Simulation summary

Within a mean-field microkinetic model on optB88-vdW//rev-vdW-DF2 (worse than guessing on published processes), thermal ALD of CoSi2 on Co/Si-terminated CoSi2(110) from Co(acac)3, then Si2Cl6, then H2 (doses: 10 Pa for 2 s then 100 Pa for 10 s then 100 Pa for 10 s, with 5 s purges, acac: acetylacetonate) (remark: this model missed its lab check; the model has no sink for the precursor's carbon, so any that stays limits growth; some by-products' volatility is assumed; saturation is unsure, as dense layers rebuild the surface; no growth of CoSi2, with solid C favoured; that may be false, as this functional puts deposition too far uphill) is found to have a net Co growth per cycle (200 °C) of 0.00 atoms/nm² and a net Si growth per cycle (200 °C) of 0.0069 atoms/nm².
Within a mean-field microkinetic model on r2SCAN+rVV10//rev-vdW-DF2 (worse than guessing on published processes), thermal ALD of Co on Co(0001) from CoH(PF3)4, then CH3OH (doses: 10 Pa for 2 s then 100 Pa for 10 s, with 5 s purges) (remark: this model missed its lab check; saturation is unsure, as dense layers rebuild the surface; no growth of Co, with solid C favoured; that may be false, as this functional puts deposition too far uphill; not yet steady) is found to have a net Co growth per cycle (400 °C) of 0.12 atoms/nm².